Simulation summary

bulk 2H-MoS₂, interstitial Br diffusion, +1 charge state by r2SCAN (remark: The test that the top is a first-order saddle didn't settle) -> Em in the (0 0 1) plane 0.27 eV
Si, interstitial Mo diffusion, neutral by r2SCAN (remark: At the highest saddle the closed shell isn't the lowest electronic state; If the spin changes on the way, to 2 unpaired electrons, the barrier in r2SCAN could be as low as 2.26 eV; If the spin changes on the way, to 2 unpaired electrons, the barrier in HSE06 could be as low as 2.20 eV; If the spin changes on the way, to 4 unpaired electrons, the barrier in r2SCAN in the smaller cell could be as low as 2.32 eV) -> migration energy Em for 3D transport 2.60 eV
monoclinic HfO₂, interstitial C diffusion, -2 charge state by CCSD(T) embedded in RPA+ (remark: this method missed its lab check) -> Em in the (1 0 0) plane 2.08 eV
diamond-cubic C, interstitial Na diffusion, +1 charge state by RPA+ on HSE06's orbitals -> migration energy Em for 3D transport 2.12 eV
corundum Al₂O₃, interstitial Ar diffusion, neutral by HSE06 (remark: The lowest form's or the saddle's largest moves, in the smaller cell and then in HSE06, add up to over 0.8 Å, so HSE06's value is less sure) -> Em in the (0 0 1) plane 1.18 eV
4H-SiC, interstitial Fe diffusion, +2 charge state by HSE06 (remark: At the highest saddle the closed shell isn't the lowest electronic state; If the spin changes on the way, to 4 unpaired electrons, the barrier in r2SCAN could be as low as 2.48 eV; If the spin changes on the way, to 4 unpaired electrons, the barrier in HSE06 could be as low as 2.27 eV; If the spin changes on the way, to 2 unpaired electrons, the barrier in r2SCAN in the smaller cell could be as low as 2.63 eV) -> Em in the (0 0 1) plane 3.42 eV
ZnTe, interstitial Ge diffusion, neutral by r2SCAN (remark: The lowest form's or the saddle's largest moves, in the smaller cell and then in HSE06, add up to over 0.8 Å, so HSE06's value is less sure) -> migration barrier for 3D percolation 0.45 eV
TiO2, Al migration by the interstitial mechanism, anatase, charge +3 by RPA+ on HSE06's orbitals (remark: this method missed its lab check) -> migration energy Em for 3D transport 1.10 eV
ordered ferroelectric Hf₀.₅Zr₀.₅O₂, interstitial C diffusion, -2 charge state by RPA+ on r2SCAN's orbitals (remark: this method missed its lab check) -> migration energy Em parallel to [1 0 0] 1.11 eV
hexagonal BN, interstitial H diffusion, +1 charge state by HSE06 (remark: this method missed its lab check) -> Em in the (0 0 1) plane 0.86 eV
zinc-blende BAs, interstitial Zn diffusion, neutral by r2SCAN (remark: In r2SCAN a form with the displaced host atom further from the guest, or the host further rearranged, lies up to 0.3 eV below the lowest compact form) -> migration barrier for 3D percolation 0.76 eV
cuprite Cu₂O, interstitial P diffusion, +1 charge state by r2SCAN (remark: At the highest saddle the closed shell isn't the lowest electronic state) -> migration barrier for 3D percolation 1.48 eV
ZnO, interstitial H diffusion, +1 charge state by r2SCAN (remark: this method missed its lab check) -> migration energy Em for 3D transport 0.71 eV
Y2BiO2 in I4/mmm, O migration by the vacancy mechanism, path: the easiest by r2SCAN on a learned potential's paths -> diffusion barrier 0.92 eV
AlAs, interstitial F diffusion, -1 charge state by CCSD(T) embedded in RPA+ (remark: not checked against measurements) -> migration energy Em for 3D transport 1.38 eV
CaV₂O₄ in P2₁/c, Ca diffusion via vacancies, ion charge: 2, path: the easiest by r2SCAN+U on a learned potential's paths -> diffusion barrier 0.95 eV
MgO, vacancy-assisted diffusion of substitutional Ca on Mg sites, -2 charge state by r2SCAN -> migration barrier for 3D percolation 2.31 eV, highest solute-jump saddle-point energy Esp 2.31 eV
BeO in P63mc, B migration by the interstitial mechanism, wurtzite, charge +3 by HSE06 (remark: r2SCAN's barrier changed by +0.32 eV from the smaller supercell to the larger, so it may not be converged in the cell's size) -> migration barrier for 3D percolation 1.77 eV
bixbyite In₂O₃, interstitial Ru diffusion, +2 charge state by HSE06 (remark: At the highest saddle the closed shell isn't the lowest electronic state; If the spin changes on the way, to 2 unpaired electrons, the barrier in r2SCAN could be as low as 2.16 eV; this method missed its lab check) -> migration energy Em for 3D transport 2.89 eV
GaN in P63mc, Fe migration by the vacancy mechanism, wurtzite, on Ga's site, paired with a vacancy of Ga, charge -3, unpaired electrons: 5 by r2SCAN -> Em in the (0 0 1) plane 2.05 eV, highest solute-jump saddle-point energy Esp 1.38 eV, upper bound for the barrier height of long-range 3-D migration 2.25 eV
Sc2O3 in Ia-3, Ga migration by the interstitial mechanism, bixbyite, charge +1 by HSE06 -> migration barrier for 3D percolation 1.08 eV
ordered Cd₀.₂₅Zn₀.₇₅Te in P-43m, Zn diffusion via vacancies, ion charge: 2, path: the easiest by HSE06 on a learned potential's paths -> diffusion barrier 1.32 eV
GaP, interstitial Si diffusion, neutral by r2SCAN -> migration barrier for 3D percolation 0.90 eV
Ca₃Al₂Ge₂ in Immm, interstitial Ca diffusion, path: the easiest by r2SCAN on a learned potential's paths -> diffusion barrier 0.13 eV